Computed values

HgGa2S2Se2 (C2), at 2 GPa by r2SCAN => unit cell dimension a 7.843 Å, b-axis length 10.40 Å, lattice parameter c 5.565 Å, theoretical density 5.691 g/cm^3, mean NN distance 2.352 Å, distance from Ga to its farthest first-shell neighbor 2.400 Å
monoclinic Sc₂GeTe₄ (C2/m, No. 12) by PBEsol => unit cell dimension a 15.29 Å, b-axis length 4.097 Å, lattice parameter c 7.116 Å, theoretical density 5.584 g/cm^3, mean NN distance 2.885 Å, conventional unit cell angle β 116.1 °
rhombohedral Sr₂InRh₃O₈ (R3m, No. 160) by HSE06 => unit cell dimension a 6.273 Å, lattice parameter c 17.31 Å, theoretical density 6.138 g/cm^3, mean NN distance 2.101 Å, mean separation ⟨d⟩ between strontium and its 4 closest neighbors 2.439 Å
Sr4SnTe5 (I4/mmm), +0.75% uniaxial strain along [001] by r2SCAN => unit cell dimension a 4.693 Å, lattice parameter c 33.57 Å, theoretical density 4.973 g/cm^3, mean NN distance 3.306 Å, minimum first-shell coordination distance d_min of Sn 3.282 Å, distance from Sn to its farthest first-shell neighbor 3.319 Å
GaAl2As2Sb (Pm) by HSE06 => unit cell dimension a 7.153 Å, b-axis length 4.128 Å, lattice parameter c 10.10 Å, theoretical density 4.401 g/cm^3, mean NN distance 2.490 Å, conventional unit cell angle β 90.12 °
hexagonal AgCuGa₂O₄ (P6̄m2, No. 187) by HSE06 => unit cell dimension a 2.989 Å, lattice parameter c 11.90 Å, theoretical density 6.761 g/cm^3, mean NN distance 1.954 Å, minimum first-shell coordination distance d_min of O 1.854 Å, distance from O to its farthest first-shell neighbor 2.096 Å
rhombohedral Ga₃B₂NAs₄ (R3m, No. 160) by r2SCAN => unit cell dimension a 3.592 Å, lattice parameter c 44.74 Å, theoretical density 5.426 g/cm^3, mean NN distance 2.096 Å
GaSnSb (P-3m1), +3% uniaxial strain along [1-100] by r2SCAN => unit cell dimension a 4.555 Å, lattice parameter c 10.83 Å, theoretical density 5.398 g/cm^3, mean NN distance 2.661 Å, minimum first-shell coordination distance d_min of Sb 2.731 Å, distance from Sb to its farthest first-shell neighbor 2.828 Å
rhombohedral AlB₄N₅ (R3m, No. 160), +0.5% biaxial strain in the (0001) plane by r2SCAN => unit cell dimension a 2.685 Å, lattice parameter c 32.83 Å, theoretical density 3.409 g/cm^3, mean NN distance 1.570 Å, minimum first-shell coordination distance d_min of Al 1.742 Å, distance from Al to its farthest first-shell neighbor 1.881 Å
tetragonal Ba₂SrZn (P4/mmm, No. 123) by r2SCAN => unit cell dimension a 4.186 Å, lattice parameter c 10.74 Å, theoretical density 3.774 g/cm^3, mean NN distance 3.686 Å
trigonal Hf₂SnSSe₅ (P3m1, No. 156) by r2SCAN+D3(BJ) => unit cell dimension a 3.753 Å, lattice parameter c 18.54 Å, theoretical density 6.625 g/cm^3, mean NN distance 2.652 Å
orthorhombic MgGeZn₂O₄ (Pmm2, No. 25) by HSE06 => unit cell dimension a 3.296 Å, b-axis length 6.916 Å, lattice parameter c 4.736 Å, theoretical density 4.487 g/cm^3, mean NN distance 1.976 Å, mean separation ⟨d⟩ between oxygen and its 4 closest neighbors 1.995 Å